DFT-HSE06 run on perovskite potassium magnesium trifluoride (Pm-3m, no. 221) finished: ε(0) = 6.6; vs lab value: static permittivity = 5.98